Calculated properties

We ran r²SCAN+rVV10 on the tetragonal HgIn₂SnS₆(2 1 1) surface in I4₁/amd and found that its specific surface energy is 0.5 J m-2. When the trigonal Sn₂SbSe₆(101̄1) surface in P3̄1m is calculated with r²SCAN+rVV10, the specific surface energy is 0.3 J m-2. When the monoclinic ordered HfGa₀.₅Al₀.₅(0 0 1) surface in P2₁/c is calculated with r²SCAN, the specific surface energy is 1.7 J m-2. We ran r²SCAN on the rhombohedral SrScHf₂N₄(011̄5) surface in R3̄m and found that its specific surface energy is 1.5 J m-2.